- orthorhombic PbSnSe₂ (Amm2): r²SCAN+rVV10 hole effective mass mh* harmonically averaged over directions 0.158 m₀
- NaFeF6 (R-3): MS1 hole effective mass mh* harmonically averaged over directions 4.057 m₀, largest on-site spin moment 2.359 μB
- orthorhombic Cs₂Cu₂SnTe₄ (C222): rSCAN (remark: doubtful: the gap is so narrow that the bands may be inverted) hole effective mass mh* harmonically averaged over directions 0.413 m₀
- GdI₃, 2D slab: HSE06 hybrid DFT hole effective mass mh* harmonically averaged over directions 0.641 m₀, largest on-site spin moment 7.040 μB
- LiCN (Pnma), +1.2% shear strain between [001] and [010]: r2SCAN meta-GGA (remark: doubtful) hole effective mass mh* harmonically averaged over directions 6.732 m₀
- orthorhombic CIN (Pmmn): r²SCAN+D3(BJ) (remark: doubtful: it relaxed to a cell whose proportions differ from the given one's by over 8%) hole effective mass mh* harmonically averaged over directions 1.157 m₀
- Li9NO3 (Pm-3m): DFT (PBEsol) hole effective mass mh* harmonically averaged over directions 1.458 m₀, Voigt–Reuss–Hill shear modulus 64.59 GPa, Hill-averaged Young's modulus 150.0 GPa, stiffness matrix element C11 160.0 GPa, stiffness matrix element C12 30.56 GPa
- Ga4Sb3PS4 (Cm): DFT-LDA hole effective mass mh* harmonically averaged over directions 0.476 m₀
- K2PbBr4 (C2/m): r2SCAN meta-GGA hole effective mass mh* harmonically averaged over directions 1.097 m₀
- cubic Ca₂BiTaO₆ (Fm3̄m): DFT (PBEsol) hole effective mass mh* harmonically averaged over directions 0.339 m₀, E − E(Amm2) 141.4 meV per atom
- tetragonal LaPbO₂Br (I4mm): DFT (PBEsol) hole effective mass mh* harmonically averaged over directions 2.301 m₀, Voigt–Reuss–Hill shear modulus 22.25 GPa, Hill-averaged Young's modulus 55.14 GPa, stiffness matrix element C11 103.6 GPa, stiffness matrix element C12 44.85 GPa
- orthorhombic ordered In₀.₂₅Al₀.₇₅P₀.₇₅Sb₀.₂₅ (Pmm2), +1% uniaxial strain along [001]: rSCAN (remark: doubtful) hole effective mass mh* harmonically averaged over directions 0.284 m₀
- rhombohedral Na₄HgP₂ (R3̄m), +1.5% uniaxial strain along [0001]: DFT (PBEsol) hole effective mass mh* harmonically averaged over directions 0.730 m₀, energy relative to the unstrained structure 0.947 meV per atom, uniaxial stress σ (positive in tension) 0.906 GPa
- monoclinic SnGe₂Br₆ (C2/m): rev-vdW-DF2 (remark: doubtful) hole effective mass mh* harmonically averaged over directions 1.682 m₀
- wolframite InTaO₄: vdW-DF2 hole effective mass mh* harmonically averaged over directions 2.048 m₀
- triclinic C₈H₂₆Al₂N₄ (P1̄), at 6 GPa: rVV10 hole effective mass mh* harmonically averaged over directions 2.905 m₀
- monoclinic C₂H₄P₄ (Cc), at 1.5 GPa: r²SCAN+D3(BJ) hole effective mass mh* harmonically averaged over directions 0.940 m₀
- C14H12Br4 (P-1): DFT-LDA (remark: doubtful) hole effective mass mh* harmonically averaged over directions 2.221 m₀
- orthorhombic Y₃TaO₇ (Cmcm): r²SCAN-L hole effective mass mh* harmonically averaged over directions 1.804 m₀
- Li2GeTe3 (P1): HSE12 hole effective mass mh* harmonically averaged over directions 0.827 m₀
- monoclinic C₂₂H₁₄N₂ (P2₁/c), at 1 GPa: optB86b-vdW (remark: doubtful) hole effective mass mh* harmonically averaged over directions 2.299 m₀
- PbZn3SSe3 (P3m1): DFT (PBEsol) hole effective mass mh* harmonically averaged over directions 0.482 m₀
- tetragonal CdInGaGeN₄ (I4̄): r2SCAN meta-GGA hole effective mass mh* harmonically averaged over directions 0.266 m₀
- orthorhombic ZnSiO₃ (Amm2): r2SCAN meta-GGA (remark: doubtful) hole effective mass mh* harmonically averaged over directions 1.846 m₀
- trigonal MoCl₆ (P3̄1m), at 2 GPa: DFT-LDA (remark: doubtful) hole effective mass mh* harmonically averaged over directions 1.631 m₀
- monoclinic ordered Ga₀.₅Al₀.₃₇₅In₀.₁₂₅As₀.₇₅P₀.₂₅ (Cm): r2SCAN meta-GGA hole effective mass mh* harmonically averaged over directions 0.218 m₀
- orthorhombic PbH₃Br (Cmc2₁), at 5 GPa: r2SCAN meta-GGA hole effective mass mh* harmonically averaged over directions 0.748 m₀
- Mg3MoN4 (Pmn21), +1.5% biaxial strain in the (010) plane, other dimensions held: HSE06 hybrid DFT (remark: doubtful) hole effective mass mh* harmonically averaged over directions 1.582 m₀
- cubic Pb₂SnTiO₆ (Fm3̄m), +1.5% biaxial strain in the (001) plane: DFT (PBEsol) hole effective mass mh* harmonically averaged over directions 0.483 m₀, energy relative to the unstrained structure 5.144 meV per atom, average in-plane stress (σxx + σyy)/2 (tensile > 0) 4.477 GPa
- cubic Xe (Im3̄m), +3.6% shear strain between [001] and [110]: HSE06+D3 (remark: doubtful) hole effective mass mh* harmonically averaged over directions 2.006 m₀
- demicheleite-(Br) (BiSBr) (Pnma): GLLB-SC hole effective mass mh* harmonically averaged over directions 0.922 m₀
- C14H8Se2 (P21/c), +1% biaxial strain in the (100) plane: r²SCAN+rVV10 hole effective mass mh* harmonically averaged over directions 3.178 m₀